Crystal	Case	Functional	Remark	Reaction energy for initial slab + free projectile → relaxed slab + outgoing species at rest [eV]
reconstructed bare β-Si3N4(0001)	one impact of a neutral 25 eV O atom, θ = 0°, aim point 0.1 Å from the topmost Si, impact parameter 0.10 Å to an Si 0.6 Å below the top and 1.66 Å to an N at the top, T = 0 K	PBEsol on r2SCAN geometries	not checked against measurements; one trajectory, not a mean	3.12
bare non-crystalline InGaZnO4	one impact of a neutral 15 eV Ar atom, normal incidence, aimed at a point 0.1 Å from the middle of the widest gap between the top atoms, trajectory passing 1.13 Å from O 1.8 Å below the top and 1.83 Å from Zn 2.4 Å below the top, slab at 0 K	RPBE on r2SCAN geometries	not checked against measurements; one trajectory, not a mean; a learned potential made the glass	1.75
GaN(0001), with three Cl for every four top Ga atoms	one impact of a neutral 15 eV Ar atom, incident along the normal, on a line that passes 1.42 Å from Cl 1.8 Å above the top and 0.16 Å from Ga 0.1 Å below the top, slab at 0 K	r2SCAN meta-GGA	not checked against measurements; one trajectory, not a mean; too near zero to tell its sign	0.00
clean TiN(100)	one impact of a neutral 50 eV Ar atom, incident along the normal, aimed at a point 0.1 Å from the highest Ti atom, on a line that passes 0.10 Å from Ti 0.2 Å below the top and 0.10 Å from N 2.2 Å below the top, slab at 0 K	PBEsol on r2SCAN geometries	not checked against measurements; one trajectory, not a mean	12.02